* triclinic CuC<sub>2</sub>N<sub>2</sub>S<sub>2</sub> (P-1), carbon-site boron, with 12.5% boron: PBE+D3(BJ) lattice parameter a 3.817 Å, lattice constant b 5.563 Å, unit-cell edge length c 5.931 Å, mean dopant–nearest-neighbour distance 1.284 Å, volumetric strain based on volume per atom -0.660 %
* SnO2 (P42/nmc): PBE lattice parameter a 3.593 Å, unit-cell edge length c 5.532 Å, mass density 7.009 g/cm3, mean nearest-neighbor separation 2.045 Å, average distance between Sn and its 4 nearest neighbours 2.045 Å [experimental value: SnO2 (cassiterite, P42/mnm): density 6.95 g/cm³ (single crystal)]
* monoclinic YAl<sub>3</sub>O<sub>6</sub> (C2/m): PBE lattice parameter a 10.80 Å, lattice constant b 3.291 Å, unit-cell edge length c 6.942 Å
* zinc-blende BN: PBE lattice parameter a 3.623 Å, mass density 3.467 g/cm3, mean nearest-neighbor separation 1.569 Å, closest atom–atom distance 1.569 Å [experimental value: a = 3.615 Å (cubic (fcc)), density 3.45 g/cm³ (zincblende, experimental, not X-ray)]
* monoclinic MgZn<sub>5</sub>O<sub>6</sub> (Cm): r2SCAN lattice parameter a 11.80 Å, lattice constant b 3.245 Å, unit-cell edge length c 7.642 Å
* wurtzite CdTe: PBE lattice parameter a 4.675 Å, unit-cell edge length c 7.666 Å [experimental value: a = 4.57, c = 7.47 Å (hexagonal)]
* monoclinic La<sub>3</sub>Al<sub>11</sub> (C2/m), lanthanum-site scandium (site 2 of 2), 1 in every 6 substituted: PBEsol lattice parameter a 13.66 Å, lattice constant b 10.01 Å, unit-cell edge length c 4.351 Å, average distance from the impurity site to the 16 nearest atoms 3.280 Å, volumetric strain based on volume per atom -2.102 %
* monoclinic HfZr<sub>2</sub>SnS<sub>8</sub> (Cm): r²SCAN+D3(BJ) lattice parameter a 13.33 Å, lattice constant b 3.650 Å, unit-cell edge length c 12.71 Å, mass density 4.476 g/cm3, mean nearest-neighbor separation 2.542 Å, interaxial angle β in the conventional cell 118.0 °
* wolframite-type ZnWO<sub>4</sub>, tungsten-site tantalum, 1 in every 4 substituted: PBE lattice parameter a 4.732 Å, lattice constant b 5.824 Å, unit-cell edge length c 5.004 Å, average distance from the impurity site to the 6 nearest atoms 2.023 Å, volumetric strain based on volume per atom 0.454 %
* trigonal NbVC (P3m1): r2SCAN lattice parameter a 3.018 Å, unit-cell edge length c 4.754 Å, mass density 6.901 g/cm3, mean nearest-neighbor separation 2.092 Å, average distance between Nb and its 3 nearest neighbours 2.186 Å
* orthorhombic TiW (Cmmm): PBEsol lattice parameter a 3.139 Å, lattice constant b 4.509 Å, unit-cell edge length c 4.418 Å
* orthorhombic Ge<sub>3</sub>Si<sub>2</sub>C (Imm2): PBEsol lattice parameter a 3.619 Å, lattice constant b 3.721 Å, unit-cell edge length c 15.82 Å